First-principles data

Compound  Symmetry  Case  Functional  Result
Cs2TiF4Cl2  No. 12  -  HSE06  calculated widest gap near the Fermi level 4.975 eV; calculated gap between filled and empty levels 4.975 eV
scheelite-type lutetium phosphate (001) surface  -  13.7 Å slab  SevenNet-0+D3(BJ) (machine-learned potential)  surface energy 1.0 J/m2